Simulation summary

Q: What does DFT-r2SCAN give for V_O with 2 added H near the a-SiO2/a-InGaZnO4 interface (distance from interface 1 into the amorphous SiO2: 5.6 Å) (remark: one site in one model; a metastable level in HSE06; the passivant doesn't stay bonded at the defect; the same calculation in HSE06 missed its lab check)?
A: The Et − Ev (+3/+2), a-InGaZnO4 is 0.07 eV.

Task: estimate the TASK result for an O vacancy with 2 N in place of 2 O beside it near the interface of amorphous Al2O3 on amorphous InGaZnO4 (distance from interface 1 into the amorphous Al2O3: 0.6 Å) (remark: one site in one model; a metastable level in HSE06; includes a wider rearrangement of the stack; the same calculation in HSE06 missed its lab check).
Answer: Et − Ev (+2/+1), a-InGaZnO4 0.74 eV and Et − Ev (+1/0), a-InGaZnO4 0.63 eV

Task: estimate the DFT-HSE06 result for oxygen vacancy (V_O) close to the interface between amorphous HfO2 and amorphous InGaZnO4 (distance from interface 1 into the amorphous HfO2: 0.0 Å) (remark: one site in one model; one charge is only metastable; includes a wider rearrangement of the stack; this method missed its lab check).
Answer: Et − Ev (+1/0), a-InGaZnO4 2.69 eV